r²SCAN gives interstitial N at the coincidence interface of tetragonal MoSi2(110) with Ti-terminated TiN(111) (one solute atom per 0.71 nm², matched at 4:9 surface cells, rotated by 0.1°, TiN strained by 0.9% and 0.6%) (remark: not checked against measurements; an idealized interface, with no sites tried inside the TiN; the conductor would break within itself first) a ΔE$_{FS}$ of an interstitial solute, bulk MoSi$_2$ site to MoSi$_2$ fracture surface (negative if bound) of -4.69 eV.